Simulation summary

tetragonal RuCo3Sr4O12 [I41/a, No. 88] / HSE06 hybrid DFT / Heyd–Scuseria–Ernzerhof (HSE06) energy gap E_g 0.00 eV